r2SCAN+rVV10 predicts that octafluorocyclobutane adsorbed on bare W(110) (molecular adsorption, coverage 0.88 nm⁻²) has a minimum non-bonding separation of adsorbate F from surface W of 3.20 Å.